1. Ga12PdY2 (No. 125): DFT-r2SCAN plasma frequency 3.78 eV, rms electron group velocity at E_F 6.88 ×10⁵ m/s, ρ_0λ product 26.5 ×10⁻¹⁶ Ω m², lowest Drude plasma frequency 2.50 eV, largest principal plasma frequency 4.28 eV, resistivity–mean free path product along the best axis 21.5 ×10⁻¹⁶ Ω m²
2. InNiTh (No. 189): DFT-r2SCAN R at λ = 450 nm 55 %, R at λ = 550 nm 58 %, R at λ = 633 nm 60 %, R at λ = 650 nm 59 %